Calculations on monoclinic Se7S in Cm, no. 8 with rev-vdW-DF2 yield a ΔE_f of 0.11 eV per atom.